DFT results

We ran PET-OMat-S (machine-learned potential) on Y4LuP5 (yttrium lutetium phosphide) [I4/m] (remark: without LO-TO splitting) and found that its highest phonon wavenumber at q = 0 (without LO–TO splitting) is 285 cm^-1.

We ran HSE06 on CsSrCO3F [P-6m2] (-3% biaxial strain in the (11-20) plane, other dimensions held) and found that its electron band mass is 0.52 m_0.

We ran r²SCAN on hexagonal Zr$_{5}$Bi$_{4}$ [P6$_{3}$/mcm, no. 193] and found that its mean atomic volume is 23.9 A^3/atom.

We ran PBEsol+DMFT on tetragonal TiFe$_{2}$Sn [P4/mmm, no. 123] and found that its theoretical VBM–CBM gap is 0.00 eV.